Calculated properties

Formula	Case	Method	Remark	Core-level C 1s binding-energy shift (relative to C bonded to 3 H and N in gaseous IMe) [eV]	Initial-state part of the C 1s shift (relative to C bonded to 3 H and N in gaseous IMe) [eV]	Final-state (screening) part of the C 1s shift (relative to C bonded to 3 H and N in gaseous IMe) [eV]
a-SiO2 functionalized with OH at 4.1 groups/nm²	C atom (in C5H9N2, which has no bond to the surface; bonded to 3 H and N; one of 2 alike) of reacted 1,3-dimethylimidazol-2-ylidene (turned into C5H9N2 (with H from the slab, with no bond to the surface)), coverage 0.69 per nm²	r²SCAN ΔSCF on r²SCAN+rVV10 geometries	not checked against measurements; one small patch, and a learned potential made the glass; the surface is metastable, as it has a lower form; other products may be lower	0.46	1.26	-0.80